CH3NC(CH3)NCH2* → CH3NC(CH3)NCH* + H* on Al/Ru-terminated RuAl(110); rev-vdW-DF2 (remark: not checked against measurements); ΔE_rxn (species adsorbed separately) -0.53 eV